{"formula": "SrMgMnN2", "sg": "P-3m1", "xc": "r²SCAN", "formation enthalpy [eV per atom]": -0.76}